Computed values

1. Bi3Na4SbSe8 (space group No. 166): PBE energy of mixing from NaBiSe2 and NaSbSe2 in the Fd-3m structure 0.837 meV/atom, hole mass (harmonic mean over directions) 1.529 m_e